First-principles data

We ran DFT (r2SCAN) on tetragonal AgCd₂AlO₄ (space group I4̄2m, no. 121) and found that its lowest antisite pair formation energy is 0.57 eV.